Computed values

r2SCAN molecular dynamics run on GaN(0001) with NH2 on three in four of the top Ga atoms and NH3 on the rest, recoil ejection of NH3 from the surface, NH3 recoiling as a unit along the outward normal, bound to the surface by 1 N–Ga bond, its N initially 0.55 Å below the uppermost atom, 1.05 nm² supercell at 0 K (remark: not checked against measurements) finished: estimated outward kinetic energy of the ejected NH3 after a recoil of 2.736 eV = 0.34 eV, estimated outward kinetic energy of the ejected NH3 after a recoil of 3.593 eV = 1.10 eV